Compound	System	Functional	Remark	Result
wurtzite AlN with Li on 12.5% of the cation sites and Ta on 12.5% of the cation sites	stress-free, one quasi-random Al36Li6Ta6N48 cell, single domain	r²SCAN+rVV10	not checked against measurements; the gap is narrow, which makes responses unsure	piezoelectric constant e33 1.97 C/m²; piezoelectric constant e31 -0.70 C/m²; piezoelectric constant e15 -0.22 C/m²; piezoelectric constant e31,f of a clamped film -1.78 C/m²
hydroxyl-terminated monoclinic HfO2(001) with 7.6 bridging OH/nm², loaded with 1.9 HF/nm²	reaction HF(g) → HF(surface, split or whole), 1.05 nm² surface cell	rev-vdW-DF2//r²SCAN+rVV10	not checked against measurements	mean reaction energy (from zero up to this coverage) -1.52 eV; mean reaction energy (from 0.9 per nm² up to this coverage) -1.61 eV